Computed values

formula; case; theory; remark; log10 of the rate constant of crossing the barrier in s⁻¹ (from the adsorbed state, 400 °C)
(101) surface of α-cristobalite SiO2 with 4.9 Q³ silanols per nm²; "reaction O-Pd(acac)* + HCOOH → O-Pd(O2CH)* + Hacac (co-reactant's ligand exchange; following O-H* + Pd(acac)2 → O-Pd(acac)* + Hacac; the grafted Pd is bonded to one O and one OH of the surface), simulation cell of area 1.63 nm²"; transition-state theory on r2SCAN+rVV10; "this method missed its lab check on barriers; the products lie above the transition state"; 3.5